* cadmium monosulfide (CdS) (P63mc), +1.5% biaxial strain parallel to (10-10), zero out-of-plane strain: Stillinger-Weber (force field) energy relative to the unstrained structure 5.124 meV/atom, average in-plane stress (tensile positive) 2.155 GPa
* ordered Mg0.4Zn0.6O (R3m): SevenNet-0 (machine-learned potential) bulk elastic modulus 122 GPa
* Sc2O2Se (I4/mmm), at 10 GPa: mBJ calculated bandgap energy 2.19 eV
* tin zirconium titanium oxide Sn2ZrTiO6 (Pmm2), ε_[010] = -3%, uniaxial: r2SCAN meta-GGA (remark: doubtful) harmonic average of the effective mass of holes over crystal directions 0.487 m₀
* tungsten(IV) sulfide (WS2) (P63/mmc), +2% biaxial strain parallel to (0001), zero out-of-plane strain: HSE06 hybrid DFT calculated bandgap energy 1.29 eV; vs lab value: unstrained WS2 (P63/mmc): band gap 1.3 eV (approximate)
* aluminum hafnium zirconium carbide Al4HfZrC5 (R3m), ε_biax = +1.5% in the (0001) plane: GGA-PBEsol density of states within about 0.4 eV of the Fermi energy 0.167 states/eV per atom, energy relative to the unstrained structure 7.646 meV/atom, average in-plane stress (tensile positive) 6.776 GPa
* niobium tungsten molybdenum sulfide NbW2MoS8 (Pmm2): GFN1-xTB (tight binding) bulk elastic modulus 58 GPa
* HfSSe (P3m1): HSE06 hybrid DFT calculated bandgap energy 1.24 eV